Within hybrid DFT (HSE06), the (100) surface plane of tetragonal RuIr4 [I4/m] (d_slab = 15.1 Å) is found to have a work function Φ of 5.15 eV.
A lead atom occupying a gallium lattice site (next to 4 Ga and 8 Ni) in δ-Ni5Ga3 (1 out of 12) was studied in DFT (r2SCAN), where its unit-cell parameter a equals 6.754 Å, its unit-cell edge length b equals 7.530 Å, its unit-cell parameter c equals 3.726 Å, its mean dopant–neighbour distance over the 12 closest atoms equals 2.685 Å and its relative variation of the volume per atom equals 3.034 %.
tetragonal Ba2Cu3Se2O2 [I4/mmm] was studied in DFT (r2SCAN), where its B0 equals 69 GPa.
Within BEEF-vdW, cubic MnSb2 [Pa-3] (remark: doubtful: it includes the strain energy of another functional's geometry) is found to have a ΔHf of 0.08 eV/atom.
tetragonal AgCd2AlS4 [I-42m] was studied in r2SCAN-L, where its ΔHf equals -0.85 eV/atom.
Within DFT-PBEsol, monoclinic La2Ti2SiO9 [C2/m] is found to have a ΔHf of -3.31 eV/atom.
Within DFT (r2SCAN), monoclinic Ba2Ga2O5 [C2/m] is found to have a ΔHf of -2.49 eV/atom.
The (101) surface of Zr2NbSi2 [P4/mbm] (11.4 Å film) was studied in DFT (r2SCAN), where its average nearest-neighbor distance equals 2.582 Å, its z_max − z_min of the slab's atomic positions equals 10.60 Å and its shortest interatomic distance d_min equals 2.380 Å.
Within hybrid DFT (HSE06), a manganese atom occupying a rhodium lattice site in rhombohedral Sr3ScRhO6 [R-3c] (1 out of 4) is found to have a computed largest gap near EF of 3.101 eV, a computed gap between the highest occupied and lowest unoccupied levels of 3.101 eV, a total spin magnetic moment of the cell of 4 μB and a largest single-site spin moment (m_max) of 3.470 μB.
A barium atom occupying a strontium lattice site in tetragonal Sr2Au3Zn4Sn [P-4m2] (with 25% barium) was studied in r2SCAN+D3(BJ)-ATM, where its electronic density of states near the Fermi level (within about 0.4 eV) equals 0.438 states/eV per atom.
Within hybrid DFT (HSE06), a lutetium atom occupying a scandium lattice site in orthorhombic ScZr2In3 [Cmmm] (1 out of 6) is found to have an electronic density of states near the Fermi level (within about 0.4 eV) of 0.609 states/eV per atom.
A selenium atom occupying a sulfur lattice site in monoclinic KNa2PO3S [Cm] (1 out of 4) was studied in hybrid DFT (HSE06), where its computed largest gap near EF equals 5.049 eV and its computed gap between the highest occupied and lowest unoccupied levels equals 5.049 eV.
Within DFT (r2SCAN), tetragonal HgZnSn2Sb4 [I-4] is found to have a unit-cell parameter a of 6.443 Å and a unit-cell parameter c of 12.81 Å.
Within PET-OMat-S (machine-learned potential), a 2D slab of hexagonal TiTe2 [P6_3mc] (thickness 1 layer) (remark: doubtful: it includes the strain energy of another functional's geometry) is found to have a ΔHf of -0.71 eV/atom.
Within WC, Pt substituting for Ni (next to 3 Sb) in La2Ni2SbP [P-6m2] (1 in 8) is found to have an electronic density of states near the Fermi level (within about 0.4 eV) of 0.596 states/eV per atom.
Within HSE12s, tetragonal YRe4Si2 [P4_2/mnm] is found to have a computed band gap of 0.00 eV.
Within hybrid DFT (HSE06), a tin atom occupying a silicon lattice site (9-fold site) in hexagonal LaPd6Si4 [P-6m2] (1 out of 12) is found to have an electronic density of states near the Fermi level (within about 0.4 eV) of 0.363 states/eV per atom.
Within DFT-PBEsol, a (001) thin film of Sr2Sn (~10 Å thick, outermost Sr replaced by Ca) is found to have an average nearest-neighbor distance of 3.252 Å, a distance between the outermost atomic planes of 7.730 Å and a nearest-neighbour distance from a substitution site to the rest of the slab of 3.182 Å.
Within hybrid DFT (HSE06), the (100) surface of TiRh2Al [I4/mmm] (6.2 Å film) is found to have an electronic density of states near the Fermi level (within about 0.2 eV) of 0.688 states/eV per atom.
The (10-10) surface plane of trigonal Sr2YS3 [P-3m1] (d_slab = 10.5 Å) was studied in hybrid DFT (HSE06), where its work function Φ equals 3.29 eV.
A 2D slab of TiPtSe4 was studied in DFT (r2SCAN), where its unit-cell parameter a equals 3.622 Å, its unit-cell edge length b equals 6.026 Å and its distance between the outermost atomic planes equals 3.308 Å.
A neutral Al vacancy (site 1 of 3) in InAl3As4 [I212121] (32-atom cell, from the pure elements) was studied in r2SCAN+D3(BJ)-ATM, where its ΔEf equals 4.43 eV.
A gallium atom occupying a germanium lattice site in hexagonal ScAgGe [P-6m2] (1 out of 12) was studied in r2SCAN+SOC (remark: doubtful: it includes the strain energy of another functional's geometry), where its substitutional energy equals -0.09 eV.
A gallium atom occupying an indium lattice site in cubic Zr6AgIn [Pm-3] (1 out of 4) was studied in DFT-PBEsol, where its electronic density of states near the Fermi level (within about 0.4 eV) equals 0.947 states/eV per atom.